First-principles data

Zr2VSi2 (space group P4/mbm), (100) surface, 9.9 Å film | SOGGA | electronic DOS in a window of about ±0.2 eV centered on the Fermi energy: 0.782 states/eV per atom | spin polarization around the Fermi energy: -9.14 % | largest single-site spin moment (m_max): 1.729 Bohr magnetons